## Sc3Cu2Ga9 (C2/m), Zr substituting for Sc (next to 2 Cu and 10 Ga), 1 in 6
PBEsol results
electronic DOS in a window of about ±0.4 eV centered on the Fermi energy: 0.324 states/eV per atom

## MnFe₅Al₆ (Cmmm, orthorhombic), Cd substituting for Al (next to 6 Al, 6 Fe and 2 Mn), sublattice concentration 1/18
r2SCAN results
remark: doubtful
electronic DOS in a window of about ±0.4 eV centered on the Fermi energy: 0.545 states/eV per atom
spin polarisation in the vicinity of the Fermi level: -28.01 %
total spin moment per cell: 30.28 μB
maximum local spin moment: 3.523 μB